DFT results

RaSr2PbTe4 (Cmmm) by r2SCAN+rVV10 -> magnetic moment 0.00 μB/atom
Ga2LaZn2 (I4/mmm, tetragonal) by r²SCAN -> magnetic moment 0.00 μB/atom